Calculated properties

We ran DFT-r2SCAN on CuNi4Se8 (F-43m) and found that its elastic constant (C11) is 91.4 GPa, its elastic constant (C12) is 50.1 GPa and its elastic constant (C44) is 28.1 GPa.
We ran r²SCAN+rVV10 on cesium uranyl tetrachloride (C2/m) and found that its elastic constant (C44) is 4.2 GPa, its elastic constant (C55) is 11.1 GPa, its elastic constant (C66) is 9.5 GPa, its elastic constant (C15) is -2.4 GPa, its elastic constant (C25) is -2.6 GPa and its elastic constant (C35) is 0.7 GPa.
When Cr3GeC2 (P6_3/mmc) is calculated with DFT-r2SCAN, the elastic constant (C11) is 279 GPa, the elastic constant (C12) is 91.3 GPa, the elastic constant (C13) is 88.1 GPa, the elastic constant (C33) is 268 GPa and the elastic constant (C44) is 86.2 GPa.
When Zn2VWO6 (P2_1/c) is calculated with r²SCAN+U, the elastic constant (C44) is 68.6 GPa, the elastic constant (C55) is 78.2 GPa, the elastic constant (C66) is 106 GPa, the elastic constant (C15) is 13.3 GPa, the elastic constant (C25) is 1.4 GPa and the elastic constant (C35) is -4.2 GPa.
We ran DFT-r2SCAN on Ti3NiPt2Ga2Al (Amm2) and found that its elastic constant (C11) is 191 GPa, its elastic constant (C12) is 136 GPa, its elastic constant (C13) is 139 GPa, its elastic constant (C22) is 292 GPa, its elastic constant (C23) is 113 GPa and its elastic constant (C33) is 287 GPa.
When Ba2ZrO3 (Immm) is calculated with DFT-r2SCAN, the elastic constant (C11) is 89.5 GPa, the elastic constant (C12) is 48.9 GPa, the elastic constant (C13) is 49.9 GPa, the elastic constant (C22) is 224 GPa, the elastic constant (C23) is 64.0 GPa and the elastic constant (C33) is 175 GPa.
When Sr2AgF6 (P-1) is calculated with DFT-r2SCAN, the elastic constant (C24) is -9.0 GPa, the elastic constant (C25) is -0.2 GPa, the elastic constant (C26) is 5.3 GPa, the elastic constant (C34) is -4.6 GPa, the elastic constant (C35) is 1.4 GPa and the elastic constant (C36) is 2.0 GPa.
When MgIrSn (Pnma) is calculated with DFT-r2SCAN, the elastic constant (C11) is 179 GPa, the elastic constant (C12) is 75.7 GPa, the elastic constant (C13) is 102 GPa, the elastic constant (C22) is 174 GPa, the elastic constant (C23) is 38.3 GPa and the elastic constant (C33) is 117 GPa.
When CoPd3Zn4 (P4/mmm) is calculated with DFT-r2SCAN, the elastic constant (C11) is 222 GPa, the elastic constant (C12) is 104 GPa, the elastic constant (C13) is 146 GPa, the elastic constant (C33) is 166 GPa, the elastic constant (C44) is 94.5 GPa and the elastic constant (C66) is 67.9 GPa.
When Mg2Ir2Al (P4/mbm) is calculated with DFT-r2SCAN, the elastic constant (C11) is 240 GPa, the elastic constant (C12) is 162 GPa, the elastic constant (C13) is 55.8 GPa, the elastic constant (C33) is 188 GPa, the elastic constant (C44) is 47.7 GPa and the elastic constant (C66) is 101 GPa.
We ran DFT-r2SCAN on V4Mo3Rh (Pmmm) and found that its elastic constant (C44) is 143 GPa, its elastic constant (C55) is 62.6 GPa and its elastic constant (C66) is 77.3 GPa.
We ran DFT-r2SCAN on Zn3ScAlO6 (R3m) and found that its elastic constant (C11) is 262 GPa, its elastic constant (C12) is 136 GPa, its elastic constant (C13) is 120 GPa, its elastic constant (C33) is 298 GPa, its elastic constant (C44) is 48.5 GPa and its elastic constant (C14) is -3.6 GPa.
We ran DFT-r2SCAN on Ni2ZnB (C2/m) and found that its elastic constant (C44) is 81.7 GPa, its elastic constant (C55) is 73.6 GPa, its elastic constant (C66) is 123 GPa, its elastic constant (C15) is 14.2 GPa, its elastic constant (C25) is 7.6 GPa and its elastic constant (C35) is -7.4 GPa.
We ran r²SCAN+rVV10 on Ba3AgNbS6 (R-3c) and found that its elastic constant (C11) is 96.9 GPa, its elastic constant (C12) is 38.0 GPa, its elastic constant (C13) is 31.9 GPa, its elastic constant (C33) is 88.2 GPa, its elastic constant (C44) is 12.1 GPa and its elastic constant (C14) is -3.8 GPa.
We ran r²SCAN+rVV10 on C8H8Cu3Na2O16 (P-1) and found that its elastic constant (C44) is 14.2 GPa, its elastic constant (C55) is 10.8 GPa, its elastic constant (C66) is 7.6 GPa, its elastic constant (C14) is 0.1 GPa, its elastic constant (C15) is -1.8 GPa and its elastic constant (C16) is -2.6 GPa.
We ran r²SCAN+rVV10 on C15H12N6OPbS2 (P-1) and found that its elastic constant (C11) is 20.7 GPa, its elastic constant (C12) is 9.3 GPa, its elastic constant (C13) is 13.3 GPa, its elastic constant (C22) is 25.3 GPa, its elastic constant (C23) is 16.1 GPa and its elastic constant (C33) is 29.7 GPa.
We ran DFT-r2SCAN on Mn3Rh4Ge (I4/mmm) and found that its elastic constant (C11) is 317 GPa, its elastic constant (C12) is 108 GPa, its elastic constant (C13) is 133 GPa, its elastic constant (C33) is 287 GPa, its elastic constant (C44) is 106 GPa and its elastic constant (C66) is 76.6 GPa.
When NiCu2Sn4 (C2/m) is calculated with DFT-r2SCAN, the elastic constant (C44) is 50.1 GPa, the elastic constant (C55) is 32.2 GPa, the elastic constant (C66) is 44.7 GPa, the elastic constant (C15) is -17.2 GPa, the elastic constant (C25) is 4.4 GPa and the elastic constant (C35) is -7.9 GPa.
When GaCrSnO6 (P4_2nm) is calculated with r²SCAN+U, the elastic constant (C11) is 258 GPa, the elastic constant (C12) is 169 GPa, the elastic constant (C13) is 158 GPa, the elastic constant (C33) is 431 GPa, the elastic constant (C44) is 107 GPa and the elastic constant (C66) is 194 GPa.
We ran DFT-r2SCAN on V2Co4Ni3 (C2/m) and found that its elastic constant (C46) is -6.1 GPa.
When Ca2Au4Al3 (Cmce) is calculated with DFT-r2SCAN, the elastic constant (C44) is 31.8 GPa, the elastic constant (C55) is 52.5 GPa and the elastic constant (C66) is 14.0 GPa.
We ran DFT-r2SCAN on Y4GePS2 (P2/m) and found that its elastic constant (C46) is 16.8 GPa.
When Zr3Pd4Cu2 (C2/m) is calculated with DFT-r2SCAN, the elastic constant (C11) is 214 GPa, the elastic constant (C12) is 139 GPa, the elastic constant (C13) is 104 GPa, the elastic constant (C22) is 188 GPa, the elastic constant (C23) is 138 GPa and the elastic constant (C33) is 215 GPa.
When Ba2Zn2P3 (C2/m) is calculated with r²SCAN+rVV10, the elastic constant (C46) is -4.8 GPa.